Calculations on TiPdPt₆ (P4/mmm) with DFT (r2SCAN) yield a mean Bader basin volume (Ti) of 8.7 Å³, a mean Bader basin volume (Pd) of 13.7 Å³ and a mean Bader basin volume (Pt) of 16.4 Å³.